{"formula": "F6 Pt1 Sr1", "sg": "Fm3̄m, cubic", "xc": "GLLB-SC", "remark": "doubtful", "electron effective mass m* [mₑ]": 2.12}
{"formula": "cotunnite HfO2", "sg": "Pnma", "case": "-3% biaxial strain in the (001) plane", "xc": "mTASK", "electron effective mass m* [mₑ]": 0.88}
{"formula": "C₈H₂₂N₂O₂₀", "sg": "P1̄, triclinic", "case": "at 3 GPa", "xc": "rev-vdW-DF2", "remark": "doubtful", "electron effective mass m* [mₑ]": 7.23}
{"formula": "21R-SiC", "xc": "r²SCAN", "electron effective mass m* [mₑ]": 0.49, "expt.": "SiC (α, wurtzite, P63mc): electron mass 0.6 m_e"}
{"formula": "BeO", "sg": "P42/mnm", "xc": "GGA-PBEsol", "electron effective mass m* [mₑ]": 0.58}
{"formula": "stibnite Sb₂S₃", "case": "+1.5% uniaxial deformation along [001], cell otherwise fixed", "xc": "rev-vdW-DF2", "electron effective mass m* [mₑ]": 0.42}
{"formula": "Ba3 In2 P4", "sg": "C2/c, monoclinic", "xc": "GGA-PBEsol", "electron effective mass m* [mₑ]": 0.37}
{"formula": "urea phase IV (CH₄N₂O)", "case": "at 0.5 GPa", "xc": "AK13", "remark": "doubtful", "electron effective mass m* [mₑ]": 4.00}
{"formula": "α-AgGaO₂", "case": "+1.5% biaxial strain parallel to (0001)", "xc": "MVS", "electron effective mass m* [mₑ]": 0.37}
{"formula": "Hf3 O10 Sr4", "sg": "I4/mmm, tetragonal", "xc": "rSCAN", "electron effective mass m* [mₑ]": 0.51}
{"formula": "Lu2S3", "sg": "R-3m", "xc": "r2SCAN+rVV10", "electron effective mass m* [mₑ]": 0.60}
{"formula": "Li4 S4 Zr1", "sg": "I4̄2m, tetragonal", "xc": "TASK", "electron effective mass m* [mₑ]": 1.00}
{"formula": "Mg1 S3 Te3 Zn5", "sg": "P3m1, trigonal", "case": "uniaxial [112̄0] strain of +1.5%", "xc": "GGA-PBEsol", "electron effective mass m* [mₑ]": 0.13}
{"formula": "C-type Lu₂Si₂O₇", "case": "at 4.5 GPa", "xc": "TM", "electron effective mass m* [mₑ]": 0.47}
{"formula": "C₈H₆Se₂", "sg": "P2₁/c, monoclinic", "case": "at 1 GPa", "xc": "MGGAC", "remark": "doubtful", "electron effective mass m* [mₑ]": 2.19}
{"formula": "chalcopyrite AgGaTe₂", "case": "+1% biaxial strain parallel to (001)", "xc": "MS-PBEl", "electron effective mass m* [mₑ]": 0.05}
{"formula": "ferrocene (C₁₀H₁₀Fe)", "sg": "P2₁/c, monoclinic", "case": "at 4 GPa", "xc": "HSE06+D3", "electron effective mass m* [mₑ]": 2.61}
{"formula": "CsKPdSi2", "sg": "P3m1", "case": "on the lattice of CsRbPdSi2", "xc": "GGA-PBEsol", "electron effective mass m* [mₑ]": 0.33}
{"formula": "Ni2 O6 Sc1 Ta1", "sg": "R3, rhombohedral", "xc": "MGGAC", "electron effective mass m* [mₑ]": 3.42}
{"formula": "S3 Zr1", "sg": "Cmcm, orthorhombic", "case": "uniaxial [001] strain of +1.5%", "xc": "r2SCAN+D3(BJ)", "electron effective mass m* [mₑ]": 0.83}
{"formula": "O4 Rb3 Tc1", "sg": "I4̄2m, tetragonal", "case": "uniaxial [100] strain of +1%", "xc": "HSE", "electron effective mass m* [mₑ]": 1.46}
{"formula": "Rb2CaSe2O8", "sg": "R-3m", "case": "-2.25% biaxial strain in the (0001) plane", "xc": "r²SCAN", "electron effective mass m* [mₑ]": 0.52}
{"formula": "C₁₄H₁₈Ag₂Cl₄N₂", "sg": "C2/m, monoclinic", "xc": "r2SCAN+D3(BJ)", "remark": "doubtful", "electron effective mass m* [mₑ]": 1.43}
{"formula": "Rb2BaCd2S4", "sg": "C2/m", "case": "on the lattice of Cs2BaCd2S4", "xc": "v2-sregTM", "electron effective mass m* [mₑ]": 0.30}
{"formula": "Hf1 N1 O2 Sc1", "sg": "I2₁2₁2₁, orthorhombic", "case": "ε_biax = +2% in the (001) plane, all other strains zero", "xc": "GGA-PBEsol", "electron effective mass m* [mₑ]": 0.64}
{"formula": "Al1 Ga1 S2 Se1", "sg": "Cmc2₁, orthorhombic", "case": "-1.6% biaxial strain parallel to (010)", "xc": "r2SCAN+D3(BJ)", "electron effective mass m* [mₑ]": 0.49}
{"formula": "C₅H₁₃N₃O₃", "sg": "P1̄, triclinic", "case": "ε_biax = +2% in the (001) plane, all other strains zero", "xc": "rev-vdW-DF2", "remark": "doubtful: a control may not isolate what it is meant to, or may not be quite as described", "electron effective mass m* [mₑ]": 6.59}
{"formula": "Hf1 O4 Si1", "sg": "I4₁/amd, tetragonal", "case": "uniaxial [001] strain of +0.5%", "xc": "HSE", "remark": "doubtful: two programs disagree under PBEsol", "electron effective mass m* [mₑ]": 2.90}
{"formula": "hemusite (Cu₆SnMoS₈)", "xc": "HSE", "electron effective mass m* [mₑ]": 1.97}
{"formula": "Cu2 Ga1 In1 O4", "sg": "R3̄m, rhombohedral", "xc": "GGA-PBEsol", "electron effective mass m* [mₑ]": 0.51}
{"formula": "huebnerite MnWO₄", "xc": "GGA-PBEsol", "electron effective mass m* [mₑ]": 1.58}
{"formula": "C2 Mg1 N2 Se2", "sg": "P2₁/c, monoclinic", "case": "at 3 GPa", "xc": "rVV10", "remark": "doubtful", "electron effective mass m* [mₑ]": 1.22}